Simulation summary

the reaction SiH2I2* → SiHI2* + H* on Si-terminated Mo3Si(110) precovered with 7.4 Br per nm², 1.35 nm² cell | optB88-vdW//rev-vdW-DF2 (remark: the same calculation in rev-vdW-DF2 missed its lab check on clean surfaces' barriers; the layer rearranges into a higher form than its reference, and a lower one may exist; any barrier to entering the layer is left out; only an estimate, as no saddle converged) | ETS relative to the gas-phase reactant 0.59 eV
reaction AlH3(N(CH3)3)* → AlH2(N(CH3)3)* + H* on Al/Ir-terminated IrAl(110) precovered with 15.6 Ir per nm², slab cell with a surface area of 1.02 nm² | r2SCAN+rVV10//rev-vdW-DF2 (remark: the same calculation in rev-vdW-DF2 missed its lab check on clean surfaces' barriers) | ETS relative to the gas-phase reactant -4.52 eV
elementary step Co(CH2CHCH2)(CO)3* → Co(CH2CHCH)(CO)3* + H* on CoSi(100) (Co/Si termination, I precoverage 5.1 nm⁻²), slab cell with a surface area of 1.56 nm² | RPBE//rev-vdW-DF2 | ETS relative to the gas-phase reactant 4.08 eV
CH3CH2OH* → CH3CHOH* + H* on Ru(0001) already carrying 2.0 × 10¹⁴ CH2CHCHCH2/cm², slab cell with a surface area of 1.02 nm² | RPBE//rev-vdW-DF2 (remark: any barrier to entering the layer is left out) | ETS relative to the gas-phase reactant 1.18 eV
the reaction BH3* → BH2* + H* on Mo(321) precovered with 7.2 Br per nm², 1.11 nm² cell | RPBE//rev-vdW-DF2 (remark: any barrier to entering the layer is left out) | ETS relative to the gas-phase reactant -1.62 eV
O2* → 2 O* on CH2CHCH2-precovered Rh(211) (2.8 CH2CHCH2/nm²), slab cell with a surface area of 1.07 nm² | r2SCAN+rVV10//rev-vdW-DF2 (remark: the same calculation in rev-vdW-DF2 missed its lab check on clean surfaces' barriers; any barrier to entering the layer is left out; the slab's lower magnetic state isn't used) | ETS relative to the gas-phase reactant -1.50 eV
reaction ScCp3* → ScCp2* + (Cp)* on Al/Sc-terminated Al3Sc(111) precovered with 6.9 H per nm², slab cell with a surface area of 2.03 nm² | rev-vdW-DF2 (remark: this method missed its lab check on clean surfaces' barriers; the surface itself rearranges; the search may have missed a lower arrangement of the layer; any barrier to entering the layer is left out; only an estimate, as no saddle converged) | ETS relative to the gas-phase reactant -0.79 eV
reaction SiH3N(CH3)2* → N(CH3)2* + SiH3* on the Ni/Si termination of NiSi(111) precovered by PF3 at 2.6 per nm², slab cell with a surface area of 1.16 nm² | rev-vdW-DF2 (remark: this method missed its lab check on clean surfaces' barriers; the saddle has no imaginary mode on a rigid slab; the layer rearranges into a higher form than its reference, and a lower one may exist) | ETS relative to the gas-phase reactant -0.92 eV